Simulation summary

tetragonal intermetallic ScPd2Cu in No. 139, (100) face, 6.0-Å-thick slab | LDA (remark: doubtful: it includes the strain energy of another functional's geometry) | surface energy σ 2.10 J/m²
ScHfIrRh in F-43m, Ru substituting for Rh, 1 in 8 | SOGGA (remark: doubtful: it includes the strain energy of another functional's geometry) | energy of substitution 0.38 eV
hexagonal SiBi3O7 in No. 173, neutral O vacancy defect (VO) (1-fold site), 44-atom host supercell | LDA | density of states N(E) averaged over approximately EF ± 0.4 eV 0.383 states/eV per atom
RaRhF6 in R-3m, (11-20) surface, 3.8 Å film | r²SCAN | ionization potential (IP) 7.01 eV
tetragonal intermetallic FeCo4 in No. 87 | HSE06 | net spin moment 2.24 Bohr magnetons per atom [measured: Fe0.2Co0.8 (alloy): saturation moment per atom = 1.95 μB]
TaRu, (010) film, about 10 Å thick, with Cu for the outermost Ru | r²SCAN | density of states N(E) averaged over approximately EF ± 0.2 eV 0.706 states/eV per atom
orthorhombic gersdorffite (nickel arsenic sulfide), (010) face, 5.6-Å-thick slab | PBEsol | density of states N(E) averaged over approximately EF ± 0.2 eV 0.792 states/eV per atom
tetragonal ordered Rb0.5Li0.5Br in No. 129 | PBEsol+D3(BJ) | calculated band gap 3.68 eV